{"compound": "Fe5Co3", "space_group": "I4/mmm", "system": "(100) surface, 4.0 Å film", "method": "HISS", "remark": "doubtful: it includes the strain energy of another functional's geometry", "surface energy [J/m²]": 2.2}
{"compound": "Zn₃Ga₂Sn₃N₈", "space_group": "P4̄", "system": "C substituting for N (CN) (next to 1 Ga, 2 Sn and 1 Zn), 6.25% C substitution", "method": "hybrid DFT (HSE06)", "calculated widest gap near the Fermi level [eV]": 1.101, "calculated gap between filled and empty levels [eV]": 0.000}
{"compound": "infinite-layer CaCuO₂", "system": "S substituting for O (SO), substitution level 1/16", "method": "DFT (PBEsol)", "substitution energy [eV]": 3.0}
{"compound": "Rb₂HOBr", "space_group": "P2₁/m", "system": "(010)-oriented surface, slab thickness = 8.8 Å", "method": "hybrid DFT (HSE06)", "calculated band gap [eV]": 4.6}
{"compound": "Ca5VO6", "space_group": "C2/m", "system": "neutral O vacancy (site 2 of 2), 36-atom cell, from the pure elements", "method": "r2SCAN+D3(BJ)", "remark": "not the ground state; doubtful: it includes the strain energy of another functional's geometry", "formation energy [eV]": 7.0}
{"compound": "α′-Ag₃In", "system": "(111)-oriented surface, slab thickness = 4.8 Å", "method": "DFT (PBEsol)", "work function [eV]": 4.4}
{"compound": "Ga6P5Sb", "space_group": "P3m1", "method": "r2SCAN0", "calculated widest gap near the Fermi level [eV]": 1.224, "calculated gap between filled and empty levels [eV]": 1.224}
{"compound": "In₂Au₂Sn", "space_group": "P2₁/m", "system": "(010)-oriented surface, slab thickness = 9.4 Å", "method": "DFT (LDA)", "work function [eV]": 4.5}